Within HSE, intermetallic FeCo<sub>11</sub>Ni<sub>3</sub>Cu<sub>3</sub> (space group P31m) (middle dopant–dopant configuration) (remark: doubtful: the run may have ended in a false, metastable or unconverged electronic or spin state) is found to have a DOS near E<sub>F</sub> (about ±0.4 eV) of 0.377 states/eV per atom, a spin polarization around the Fermi energy of -43.46 %, a M<sub>tot</sub> per cell of 52.21 μ_B and a maximum site-projected spin moment of 3.276 μ_B.

A Na atom occupying a Si lattice site (NaSi) in manganese iron silicide (MnFe<sub>2</sub>Si) (space group Fm-3m) (substitution level 1/8) was studied in GGA-PBEsol, where its DOS near E<sub>F</sub> (about ±0.4 eV) equals 0.797 states/eV per atom, its spin polarization around the Fermi energy equals 78.77 %, its M<sub>tot</sub> per cell equals 21 μ_B and its maximum site-projected spin moment equals 2.455 μ_B.

Within HSE03, a Bi atom occupying a Sb lattice site (BiSb) in yttrium platinum antimonide (Y<sub>2</sub>Pt<sub>9</sub>Sb) (space group P4/mmm) (substitution level 1/4) is found to have a DOS near E<sub>F</sub> (about ±0.4 eV) of 0.401 states/eV per atom.

An In atom occupying an Al lattice site (InAl) in Cu2Sb-type manganese aluminum germanide (substitution level 1/8) was studied in DFT-LDA, where its DOS near E<sub>F</sub> (about ±0.4 eV) equals 0.638 states/eV per atom, its spin polarization around the Fermi energy equals -29.91 %, its M<sub>tot</sub> per cell equals 15.84 μ_B and its maximum site-projected spin moment equals 2.029 μ_B.

Within GGA-PBEsol, ZrTi5NbBi (space group Amm2) is found to have a DOS near E<sub>F</sub> (about ±0.4 eV) of 1.222 states/eV per atom, an isotropic shear modulus μ (Hill approximation) of 39.61 GPa, a Hill Young's modulus E<sub>H</sub> of 106.4 GPa, a maximum phonon frequency at Γ (simulation cell) of 255.2 cm-1, a Poisson's ratio (Hill) of 0.343 and a v<sub>L</sub> (polycrystal) of 4.792 km s⁻¹.

Neutral antisite In on the Pd sublattice (InPd) in intermetallic Sc<sub>4</sub>RhPd<sub>2</sub>In (space group R-3m) (32 atoms/cell) was studied in r2SCAN+rVV10, where its DOS near E<sub>F</sub> (about ±0.4 eV) equals 0.590 states/eV per atom.

Within HISS, intermetallic La<sub>12</sub>AgAl<sub>3</sub> (space group P4/mmm) is found to have a DOS near E<sub>F</sub> (about ±0.4 eV) of 0.977 states/eV per atom.

Within TPSS, ordered Ba<sub>0.5</sub>Ca<sub>0.5</sub>ZnGa (space group P-3m1) is found to have a DOS near E<sub>F</sub> (about ±0.4 eV) of 0.532 states/eV per atom.

Neutral antisite Ti on the Pd sublattice (TiPd) in intermetallic Ti<sub>2</sub>PdCu<sub>2</sub> (space group P4/nmm) (40 atoms/cell) was studied in GAM, where its DOS near E<sub>F</sub> (about ±0.4 eV) equals 0.777 states/eV per atom.

Y3AlN (space group Cmcm) was studied in r²SCAN, where its DOS near E<sub>F</sub> (about ±0.4 eV) equals 0.673 states/eV per atom.

Within HSE, Mn substituting for Ag in SrAgO2 (space group P4/mmm) (1 in 8) (remark: doubtful: the cells may differ in a second way, such as a distortion that only some of them made, so their differences needn't come from the stated change) is found to have a DOS near E<sub>F</sub> (about ±0.4 eV) of 0.075 states/eV per atom.

Within r2SCAN+D3(BJ), W2V2S7Se (space group Cm) is found to have a DOS near E<sub>F</sub> (about ±0.4 eV) of 0.196 states/eV per atom, a spin polarization around the Fermi energy of -52.32 % and a maximum site-projected spin moment of 0.944 μ_B.

Within HSE, neutral antisite Nb on the Zr sublattice (NbZr) (site 2 of 2) in zirconium titanium niobium nitride (Zr<sub>2</sub>Ti<sub>3</sub>NbN<sub>6</sub>) (space group P3m1) (48 atoms/cell) (remark: doubtful: the cells may differ in a second way, such as a distortion that only some of them made, so their differences needn't come from the stated change) is found to have a DOS near E<sub>F</sub> (about ±0.4 eV) of 0.315 states/eV per atom.

Within vdW-DF, titanium aluminum hafnium carbide (Ti<sub>2</sub>Al<sub>2</sub>Hf<sub>2</sub>C<sub>5</sub>) (space group R-3m) (remark: doubtful: the average over energy may be far from the value at the Fermi level itself, and can even change the other way) is found to have a DOS near E<sub>F</sub> (about ±0.4 eV) of 0.267 states/eV per atom.

A Ta atom occupying a Mo lattice site (TaMo) in zirconium molybdenum boride (ZrMo<sub>2</sub>B<sub>4</sub>) (space group C2/m) (substitution level 1/10) was studied in HSE, where its DOS near E<sub>F</sub> (about ±0.4 eV) equals 0.260 states/eV per atom.

Neutral antisite Ni on the Rh sublattice (NiRh) in intermetallic NiRh<sub>2</sub>Al<sub>3</sub> (space group P-3m1) (36 atoms/cell) was studied in GGA-PBEsol, where its DOS near E<sub>F</sub> (about ±0.4 eV) equals 0.521 states/eV per atom.